Calculated properties

Ga5Al3N3Sb3As2 (space group P3m1) by DFT (PBE) (remark: doubtful: it includes the strain energy of another functional's geometry) → mixing enthalpy with respect to P3m1 Ga₅Al₃N₃As₅ and P3m1 Ga₅Al₃N₃Sb₅ 9.563 meV/atom